Computed values

transition-state theory on ωB97M-V//r2SCAN+rVV10 gives MoO2Br2 adsorbed on a full inhibitor layer of (dimethylamino)trimethylsilane (bound by SiMe3(NMe2) + H* → SiC3H9* + C2H7N; 2.8 per nm²) on a-SiO2 with a surface OH coverage of 4.1 per nm² (1.45 nm² surface unit cell, gas-phase pressure of 10 Pa) (remark: not checked against measurements; one patch of a glass that a learned potential made; the slab has a lower form; with estimated vibrations) a log10 of the equilibrium fractional coverage by the intact molecule, ignoring reactions (400 °C) of -10.2.
transition-state theory on r2SCAN+rVV10 gives chlorotrimethylsilane adsorbed on a-Al2O3 with a surface OH coverage of 7.2 per nm² (1.11 nm² surface unit cell, gas-phase pressure of 10 Pa) (remark: not checked against measurements; one patch of a glass that a learned potential made; the slab has a lower form) a log10 of the equilibrium fractional coverage by the intact molecule, ignoring reactions (250 °C) of -6.4.
transition-state theory on rev-vdW-DF2//r2SCAN+rVV10 predicts that tetrakis(dimethylamido)zirconium adsorbed on a full inhibitor layer of butanethiol (bound by BuSH → C4H9S* + ½ H2; 5.6 per nm²), less one molecule per cell, on clean (100) surface of TiN (1.78 nm² surface unit cell, gas-phase pressure of 10 Pa) (remark: not checked against measurements; its electronic state is in doubt; the reference layer relaxed to a lower form; with estimated vibrations) has a log10 of the equilibrium fractional coverage by the intact molecule, ignoring reactions (250 °C) of -10.7.
transition-state theory on optB88-vdW//r2SCAN+rVV10 gives Mo(C6H6)2 adsorbed on a full inhibitor layer of (dimethylamino)trimethylsilane (bound by SiMe3(NMe2) → SiC5H14N* + ½ H2; 2.0 per nm²) on clean Mo(110) (1.54 nm² surface unit cell, gas-phase pressure of 10 Pa) (remark: not checked against measurements; a structure isn't fully relaxed; with estimated vibrations) a log10 of the equilibrium fractional coverage by the intact molecule, ignoring reactions (250 °C) of -6.0.
transition-state theory on HSE06-D3(BJ)//r2SCAN+rVV10 gives H2 adsorbed on a full inhibitor layer of butylphosphonic acid (bound by BuPO3H2 + OH* → PC4H10O3* + H2O; 4.7 per nm²) on a-Ta2O5 with a surface OH coverage of 4.7 per nm² (1.27 nm² surface unit cell, gas-phase pressure of 10 Pa) (remark: r2SCAN+rVV10 missed its lab check on layers' densities and losses; one patch of a glass that a learned potential made; the reference surface relaxed to a lower form; the slab has a lower form) a log10 of the equilibrium fractional coverage by the intact molecule, ignoring reactions (250 °C) of -7.5.
transition-state theory on rev-vdW-DF2//r2SCAN+rVV10 gives tricarbonyl(1,3-cyclohexadiene)ruthenium adsorbed on a-HfO2 with a surface OH coverage of 6.7 per nm² (1.19 nm² surface unit cell, gas-phase pressure of 10 Pa) (remark: not checked against measurements; one patch of a glass that a learned potential made) a log10 of the equilibrium fractional coverage by the intact molecule, ignoring reactions (250 °C) of -6.7.
transition-state theory on ωB97M-V//r2SCAN+rVV10 predicts that bis(cyclopentadienyl)ruthenium adsorbed on β-Si3N4(0001) surface with OH and NH densities of 6.0 and 6.0 nm⁻², respectively (1.50 nm² surface unit cell, gas-phase pressure of 10 Pa) (remark: not checked against measurements; the slab has a lower form) has a log10 of the equilibrium fractional coverage by the intact molecule, ignoring reactions (250 °C) of -6.4.
transition-state theory on r2SCAN+rVV10 predicts that tricarbonyl(trimethylenemethane)ruthenium adsorbed on a full inhibitor layer of bis(dimethylamino)dimethylsilane (bound by SiMe2(NMe2)2 + H* → SiC4H12N* + C2H7N; 1.4 per nm²) on Cu2O(100) surface bearing 5.6 bridging OH groups per nm², representing the native oxide of copper (1.43 nm² surface unit cell, gas-phase pressure of 10 Pa) (remark: not checked against measurements; with estimated vibrations) has a log10 of the equilibrium fractional coverage by the intact molecule, ignoring reactions (250 °C) of -7.6.
transition-state theory on ωB97M-V//r2SCAN+rVV10 predicts that HfCl4 adsorbed on a full inhibitor layer of acetic acid (bound by AcOH + OH* → C2H3O2* + H2O; 4.1 per nm²), less one molecule per cell, on a-TiO2 with a surface OH coverage of 4.1 per nm² (1.46 nm² surface unit cell, gas-phase pressure of 10 Pa) (remark: not checked against measurements; one patch of a glass that a learned potential made; with estimated vibrations) has a log10 of the equilibrium fractional coverage by the intact molecule, ignoring reactions (250 °C) of -1.2.
transition-state theory on r2SCAN+rVV10 gives MoO2Cl2 adsorbed on a full inhibitor layer of bis(dimethylamino)dimethylsilane (bound by SiMe2(NMe2)2 + H* → SiC4H12N* + C2H7N; 2.3 per nm²) on hydroxylated monoclinic ZrO2(-111), with 4.5 bridging OH per nm² (1.33 nm² cell, gas at 10 Pa) (remark: not checked against measurements; the reference layer relaxed to a lower form; with estimated vibrations) a log10 of the equilibrium fractional coverage by the intact molecule, ignoring reactions (400 °C) of -10.7.
transition-state theory on r2SCAN+rVV10 predicts that methoxo(methyl)bis(methylcyclopentadienyl)hafnium adsorbed on a full inhibitor layer of 3-hexyne (bound by hexyne → C6H9* + ½ H2; 3.2 per nm²), less one molecule per cell, on clean Ru(0001) (1.57 nm² surface unit cell, gas-phase pressure of 10 Pa) (remark: not checked against measurements; with estimated vibrations) has a log10 of the equilibrium fractional coverage by the intact molecule, ignoring reactions (250 °C) of -9.1.
transition-state theory on optB88-vdW//r2SCAN+rVV10 gives Si2H6 adsorbed on p(2×2) asymmetric-dimer structure of clean Si0.5Ge0.5(100) (1.22 nm² surface unit cell, gas-phase pressure of 10 Pa) (remark: not checked against measurements; one random arrangement of the alloy) a log10 of the equilibrium fractional coverage by the intact molecule, ignoring reactions (250 °C) of -6.3.
transition-state theory on optB88-vdW//r2SCAN+rVV10 gives bis(tert-butylimido)bis(dimethylamido)molybdenum adsorbed on a full inhibitor layer of (dimethylamino)trimethylsilane (bound by SiMe3(NMe2) → SiC5H14N* + ½ H2; 2.0 per nm²), less one molecule per cell, on bare W(110) (1.48 nm² cell, gas at 10 Pa) (remark: not checked against measurements; the inhibitors move aside, over an unknown barrier; with estimated vibrations) a log10 of the equilibrium fractional coverage by the intact molecule, ignoring reactions (250 °C) of 0.0.
transition-state theory on rev-vdW-DF2//r2SCAN+rVV10 gives bis(ethylcyclopentadienyl)ruthenium adsorbed on a full inhibitor layer of acetylacetone (enol) (bound by Hacac → C5H7O2* + ½ H2; 2.7 per nm²) on clean Cu(111) (1.48 nm² surface unit cell, gas-phase pressure of 10 Pa) (remark: not checked against measurements; with estimated vibrations) a log10 of the equilibrium fractional coverage by the intact molecule, ignoring reactions (250 °C) of -9.3.
transition-state theory on optB88-vdW//r2SCAN+rVV10 predicts that MoO2Cl2 adsorbed on a full inhibitor layer of ethanol (bound by EtOH → C2H5O* + ½ H2; 5.4 per nm²), less one molecule per cell, on clean Co(0001) (1.47 nm² surface unit cell, gas-phase pressure of 10 Pa) (remark: not checked against measurements; the reference layer relaxed to a lower form; with estimated vibrations) has a log10 of the equilibrium fractional coverage by the intact molecule, ignoring reactions (400 °C) of 0.0.
transition-state theory on r2SCAN+rVV10 predicts that dicarbonyl(cyclopentadienyl)(ethyl)ruthenium adsorbed on silicon (100) surface, 2×1 dimer reconstruction, with one hydrogen atom on each dimer atom (1.18 nm² surface unit cell, gas-phase pressure of 10 Pa) (remark: not checked against measurements) has a log10 of the equilibrium fractional coverage by the intact molecule, ignoring reactions (250 °C) of -9.4.